Calculated properties

| compound | symmetry | system | method | result |
|---|---|---|---|---|
| potassium yttrium scandium sulfide (K₄Y₃ScS₈) | R3̄m, No. 166 | - | r²SCAN+rVV10 | electron density of states mass 0.80 m_e; effective density of conduction states at 300 K 1.8e+19 per cm³; distance to the next conduction band 0.05 eV; hole mass 0.86 m_e; hole density of states mass 1.7 m_e; effective density of valence states at 300 K 5.4e+19 per cm³ |
| N₄O₉Ra₃Si₆ | P3, No. 143 | - | r²SCAN | electrons per atom (filled shells, Si 3p) 1.0; band centre from the valence band top (filled shells, Si 3p) -4.67 eV; electrons per atom (filled shells, O 2p) 5.2; band centre from the valence band top (filled shells, O 2p) -2.66 eV; electrons per atom (filled shells, N 2p) 4.6; band centre from the valence band top (filled shells, N 2p) -3.41 eV |
| TlNbCl6 | C2/c | - | r²SCAN+rVV10 | nearest neighbours (Nb–Cl) 2.36 Å; nearest neighbours (Tl–Cl) 3.43 Å |
| gold tin antimonide (Au₂SnSb) | R3̄m, No. 166 | - | r²SCAN | elastic constant (C11) 114 GPa; elastic constant (C12) 65.3 GPa; elastic constant (C13) 81.4 GPa; elastic constant (C33) 96.7 GPa; elastic constant (C44) 41.5 GPa; elastic constant (C14) 26.1 GPa |
| LiNSeTh | R3̄m, No. 166 | - | r²SCAN shifted to the HSE06 gap | refractive index at long wavelengths 2.44; electronic permittivity 5.93; refractive index at 589 nm 2.55; birefringence at long wavelengths 0.031; birefringence at 589 nm 0.032; Abbe number 17 |
| lanthanum platinum antimonide (LaPtSb) | P6₃/mmc, No. 194 | Sb-121 Mossbauer data | r²SCAN+rVV10 | isomer shift against InSb (Sb) 2.03 mm/s; quadrupole coupling (Sb) 6.36 mm/s; field gradient Vzz (Sb) -14.5 ×10²¹ V/m²; field gradient's asymmetry (Sb) 0.00 |
| intermetallic ZrTa₄Nb₅ | P4/mmm, No. 123 | - | r²SCAN | bulk modulus 168 GPa |
| CaYMg6 | Amm2 | - | r²SCAN | colour CIELAB (L*) 87; colour CIELAB (a*) 1; colour CIELAB (b*) 6; colour CIELAB (C*) 6 |